optB88-vdW//r2SCAN+rVV10 gives the reaction Ru(tmm)(CO)3 → Ru(tmm)(CO)2* + CO* (Ru(tmm)(CO)3 = tricarbonyl(trimethylenemethane)ruthenium) at a full inhibitor layer of HCOOH (bound by HCOOH → CHO2* + ½ H2; 5.6 per nm²), less one molecule per cell, on bare TiN(100) slab (cell footprint 1.78 nm²) (remark: not checked against measurements) a final-state energy with products adsorbed, relative to reactants at infinite separation of -0.06 eV. rev-vdW-DF2//r2SCAN+rVV10 predicts that MoF6 adsorbed on a full inhibitor layer of (dimethylamino)trimethylsilane (bound by SiMe3(NMe2) + H* → SiC3H9* + C2H7N; 2.8 per nm²) on amorphous SiO2 film surface with an areal OH density of 4.1/nm² (cell footprint 1.45 nm²) (remark: not checked against measurements; one patch of a glass that a learned potential made; the slab has a lower form) has a ΔE_ads for the molecularly adsorbed state (negative = stable) of -0.27 eV. B2GP-PLYP-D3(BJ)//ωB97X-D3(BJ) predicts that the gas-phase reaction e + WCl(NH2) → W(NH2) + Cl⁺ + 2e (remark: not checked against measurements; a ground state's spin is unsure) has an Eth (thermochemical, 0 K) of 17.51 eV. PBEsol predicts that Mg-doped SrTiO3 perovskite (1 Mg replacing Sr per 4 f.u.) (stress-free, space group Pm, pseudocubic axes a ≤ b ≤ c, single domain at 0 K and fixed strain) (remark: the same calculation in r2SCAN+rVV10 missed its lab check; the cell is polar, so this may be a frozen ferroelectric's response; omits the quantum motion that keeps real SrTiO3 non-polar) has a differential permittivity along b averaged over fields from −1 to +1 MV/cm of 95.4, an induced dipole moment per unit volume along b in a 1 MV/cm field of 8.36 μC/cm2 and an energy storage density at 1 MV/cm along b of 3.85 J/cm³. HSE06 gives O vacancy in amorphous In–Ga–Zn–O with a cation ratio In:Ga:Zn of 1:4:1 (7-site average, 1 In + 2 Ga around O) (remark: a learned potential made the glass; probably too shallow; leaves out levels buried in the valence band; some of its traps are shallow in r2SCAN, and may ionise in a larger cell) a position of the filled Kohn-Sham defect state relative to the CBM, q = 0 of -2.14 eV. rev-vdW-DF2 gives the CH3CH(CH3)NC(CH3)NC(CH3)CH3 + O → CH3CH(CH3)NC(CH3)NC(CH2)CH3 + OH reaction with all species adsorbed on Cu(111) (remark: not checked against measurements) an energy of reaction with all species adsorbed separately of -0.72 eV. HSE06 on r2SCAN+rVV10 geometries gives α-PbO2-type TiO2 with 2 Dy substituted for Ti and 1 O vacancy per 12 formula units (most stable configuration found, fully relaxed cell) (remark: the same calculation in r2SCAN+rVV10 missed its lab check; the rutile cell is partly reconstructed; the rutile cell can't hold a distortion that may lower it; the α-PbO2-type cell is partly reconstructed; these methods wrongly put other TiO2 phases below rutile; the α-PbO2-type cell's phonons weren't tested) a relative energy (rutile = 0) of -62.8 meV per formula unit. harmonic transition-state theory on optB88-vdW//rev-vdW-DF2 gives the reaction cyclo[C(CH2CH3)(SiH3)CHCHCHCH]* → (EtCp)* + SiH3* on Ni-terminated δ-Ni2Si(100) (axes b < a < c) (remark: the same calculation in rev-vdW-DF2 missed its lab check on barriers; it probably has a faster way to split) a 200 °C forward rate constant, log10(k/s⁻¹) of 0.7, a 300 °C forward rate constant, log10(k/s⁻¹) of 3.1, a 400 °C forward rate constant, log10(k/s⁻¹) of 4.8, a log10 of the reverse rate coefficient in s⁻¹ per surface site at 300 °C, for unit coverages of the reacting species of -2.8 and a reactive sticking coefficient at 300 °C (log10) of 0.0. a mean-field microkinetic model on optB88-vdW//rev-vdW-DF2 (worse than guessing on published processes) gives thermally driven ALD of CoSi2 on (111)-oriented, Si-terminated CoSi2 with the pulse sequence Co(MeNC(Me)NMe)2 → SiH4 (doses: 10 Pa for 2 s then 100 Pa for 10 s, with 5 s purges, Me-amd: N,N'-dimethylacetamidinate) (remark: this model missed its lab check; growth from the precursor alone may be false; the precursor already loosens a ligand as it lands; the model has no sink for the precursor's carbon, so any that stays limits growth; no growth of CoSi2, with solid C favoured; that may be false, as this functional puts deposition too far uphill) a net number of Co atoms deposited per unit area per cycle at 100 °C of 0.0068 atoms/nm² and a net number of Si atoms deposited per unit area per cycle at 100 °C of 0.0068 atoms/nm². PBE0-D4//rev-vdW-DF2 gives solid Ti(C4H9O)(C6H6NO)2(OiPr) (C4H9O has SMILES CC(C)C[O-], C6H6NO has SMILES [O-]Cc1ccccn1) (molecular solid, P21/c, 4 f.u. per primitive cell) (remark: the same calculation in rev-vdW-DF2 missed its lab check on differences between like compounds) a sublimation energy at 0 K without ZPE of 156.7 kJ mol⁻¹, an enthalpy of sublimation at 298 K, estimated as the static sublimation energy minus 2RT of 151.7 kJ mol⁻¹ and a D4 London dispersion contribution to the sublimation energy (no vibrations) of 143.5 kJ mol⁻¹. r2SCAN predicts that an In atom (bonded to 6 O; 2.89 Å from the defect) at interstitial H (charge -1; as a hydroxyl; nearest metals In at 2.4 Å, In at 2.5 Å, In at 2.6 Å, In at 2.9 Å and In at 3.1 Å) in amorphous In-Ga-Zn oxide (In:Ga:Zn = 10:1:1) (remark: not checked against measurements; a learned potential made the glass; it may ionize in a larger cell; metals trap two of the electrons, and in HSE06 such forms are almost never as stable as charge +1; without the cell's charged background, about 0.2 eV higher per unit of positive charge; with the core hole its sign may differ) has an In 1s binding energy shift in the initial-state approximation, relative to the In mean in the pristine film of 0.28 eV and an initial-state In 1s core-level binding energy shift relative to the same atom in the defect-free structure of 0.26 eV. rev-vdW-DF2 gives the reaction Co(iPr-dad)* → Co(CH3CH(CH3)NCHCHNC(CH3)CH3)* + H* on Al/Co-terminated CoAl(110) (iPr-dad: 1,4-diisopropyl-1,4-diazabutadiene) (remark: this method puts whole depositions too far uphill) an energy of reaction with all species adsorbed separately of -0.33 eV.